Simulation summary

1. NaCu$_{4}$(AsO$_{4}$)$_{3}$ (space group #15): r2SCAN+U mean Na Bader volume 8.8 Å³, mean Cu Bader volume 10.5 Å³, mean As Bader volume 7.6 Å³, mean O Bader volume 14.0 Å³